{"compound": "rhombohedral Ag4CuBr5", "space_group": "R3m, rhombohedral", "method": "r²SCAN", "V/N [A^3/atom]": 28}
{"compound": "tetragonal LiCd2InTe4", "space_group": "I-42m, tetragonal", "method": "r2SCAN+rVV10", "V/N [A^3/atom]": 34}